DFT results

1. GdNbO₄(11-1) slab [C2/c, monoclinic], outermost layer O, subsurface Gd, from the bulk band edges: DFT-r2SCAN E_vac − E_CBM 1.7 eV
2. double perovskite Ba₂InO₆Ta(100) slab, outermost layer InTaO₄, subsurface O, from the bulk band edges: DFT-HSE06 E_vac − E_CBM 0.9 eV